With DFT-r2SCAN, we obtain for Cu₃AgBe₂ intermetallic (space group No. 44) a heat of formation of 0.0 eV/atom.
With DFT-r2SCAN, we obtain for Pd₂Cu₃ intermetallic (space group No. 83) a ρ_calc of 10.41 g/cm³, an energy above the lowest-energy combination of other phases of 1 meV per atom, a cohesive energy (E_coh) of 4.09 eV/atom and a total density of states (TDOS) at EF of 0.24 per eV per atom.